{"compound": "amorphous Ga-Zn oxide (Ga:Zn = 1:5)", "system": "O atom (bonded to 4 Zn; 2.83 Å from the defect) at an O vacancy holding one H (charge +1; as H on metal; the missing O was bonded to 5 Zn; nearest metals Zn at 2.1 Å, Zn at 2.1 Å, Zn at 2.4 Å, Zn at 2.4 Å and Zn at 2.8 Å)", "method": "HSE06 on r2SCAN geometries", "remark": "such values missed their lab check; a learned potential made the glass", "¹⁷O QCC (C_Q) [MHz]": 2.76}
{"compound": "amorphous 1:3:6 indium-gallium-zinc oxide", "system": "O atom (bonded to 3 Zn at 1.83 to 1.95 Å), defect-free quenched configuration #8", "method": "DFT (r2SCAN)", "remark": "such values missed their lab check; a learned potential made the glass", "¹⁷O QCC (C_Q) [MHz]": 5.22, "asymmetry parameter η of the electric field gradient tensor": 0.28}
{"compound": "a-InZnO (In:Zn = 5:1)", "system": "O atom (bonded to 4 In; 3.91 Å from the defect) at an O vacancy holding two H (charge 0; as two H on metals; the missing O was bonded to 3 In; nearest metals In at 1.8 Å, In at 2.2 Å, In at 2.3 Å, In at 3.1 Å and In at 3.3 Å)", "method": "LAK on r2SCAN geometries", "remark": "such values missed their lab check; a learned potential made the glass; includes a lasting rearrangement of the glass", "¹⁷O QCC (C_Q) [MHz]": 2.57}
{"compound": "amorphous 1:4:1 indium-gallium-zinc oxide", "system": "O atom (bonded to 3 Ga at 1.86 to 1.91 Å), defect-free quenched configuration #7", "method": "HSE06 on r2SCAN geometries", "remark": "such values missed their lab check; a learned potential made the glass", "¹⁷O QCC (C_Q) [MHz]": 4.60}
{"compound": "amorphous 1:2:1 indium-gallium-zinc oxide", "system": "O atom (bonded to 1 In, 2 Ga and 1 Zn at 1.92 to 2.18 Å), defect-free quenched configuration #8", "method": "HSE06 on r2SCAN geometries", "remark": "such values missed their lab check; a learned potential made the glass", "¹⁷O QCC (C_Q) [MHz]": -1.28}
{"compound": "amorphous Ga-Zn oxide (Ga:Zn = 2:1)", "system": "O atom (bonded to 2 Ga and 1 Zn; 2.91 Å from the defect) at an O vacancy holding one H (charge -1; as H on metal; the missing O was bonded to 2 Ga and 1 Zn; nearest metals Ga at 1.8 Å, Ga at 1.9 Å, Ga at 3.1 Å, Ga at 3.1 Å and Zn at 3.3 Å)", "method": "LAK on r2SCAN geometries", "remark": "such values missed their lab check; a learned potential made the glass; metals trap two of the electrons", "¹⁷O QCC (C_Q) [MHz]": 2.70}
{"compound": "a-GaZnO (Ga:Zn = 1:1)", "system": "O atom (bonded to 1 Ga and 3 Zn; 4.00 Å from the defect) at an O vacancy (charge +2; the missing O was bonded to 2 Ga and 2 Zn; nearest metals Ga at 2.2 Å, Zn at 2.4 Å, Zn at 2.5 Å, Ga at 2.6 Å and Ga at 3.2 Å)", "method": "HSE06 on r2SCAN geometries", "remark": "such values missed their lab check; a learned potential made the glass", "¹⁷O QCC (C_Q) [MHz]": 2.75}
{"compound": "a-GaZnO (Ga:Zn = 5:1)", "system": "O atom (bonded to 3 Ga; 2.53 Å from the defect) at interstitial H (charge -1; as H on metal; nearest metals Ga at 1.6 Å, Ga at 1.6 Å, Ga at 2.9 Å, Ga at 3.0 Å and Ga at 3.3 Å)", "method": "HSE06 on r2SCAN geometries", "remark": "such values missed their lab check; a learned potential made the glass; usually not the lowest form at this charge", "¹⁷O QCC (C_Q) [MHz]": 5.44}
{"compound": "amorphous 5:1:3 indium-gallium-zinc oxide", "system": "O atom (bonded to 4 In; 3.77 Å from the defect) at an O vacancy with one H 2.4 Å away (charge -1; as H on metal; the missing O was bonded to 2 In, 1 Ga and 1 Zn; the metals nearest to the vacant site are In at 1.5 Å, In at 1.8 Å, Zn at 2.6 Å, Ga at 2.9 Å and Zn at 3.7 Å)", "method": "LAK on r2SCAN geometries", "remark": "such values missed their lab check; a learned potential made the glass; it may ionize in a larger cell; metals trap two of the electrons, and in HSE06 such forms are almost never as stable as charge +1; the sign means little, as η is near 1", "¹⁷O QCC (C_Q) [MHz]": -2.13}
{"compound": "amorphous Ga2O3 (a-Ga2O3)", "system": "O atom (bonded to 3 Ga; 3.66 Å from the defect) at an O vacancy holding two H (charge +2; as one H on metal and a hydroxyl; the missing O was bonded to 3 Ga; nearest metals Ga at 1.7 Å, Ga at 2.1 Å, Ga at 2.9 Å, Ga at 3.3 Å and Ga at 3.4 Å)", "method": "LAK on r2SCAN geometries", "remark": "such values missed their lab check; a learned potential made the glass", "¹⁷O QCC (C_Q) [MHz]": 6.72}
{"compound": "a-InZnO (In:Zn = 1:3)", "system": "O atom (bonded to 1 In and 3 Zn; 3.08 Å from the defect) at an O vacancy holding one H (charge +1; as H on metal; the missing O was bonded to 1 In and 3 Zn; nearest metals Zn at 2.0 Å, Zn at 2.1 Å, In at 2.4 Å, Zn at 2.8 Å and Zn at 3.4 Å)", "method": "HSE06 on r2SCAN geometries", "remark": "such values missed their lab check; a learned potential made the glass", "¹⁷O QCC (C_Q) [MHz]": 3.18}
{"compound": "amorphous Ga-Zn oxide (Ga:Zn = 1:2)", "system": "O atom (bonded to 1 Ga and 2 Zn; 3.94 Å from the defect) at an O vacancy (charge +2; the missing O was bonded to 1 Ga and 2 Zn; nearest metals Zn at 2.4 Å, Ga at 2.4 Å, Zn at 3.0 Å, Zn at 3.2 Å and Zn at 3.5 Å)", "method": "HSE06 on r2SCAN geometries", "remark": "such values missed their lab check; a learned potential made the glass", "¹⁷O QCC (C_Q) [MHz]": 4.32}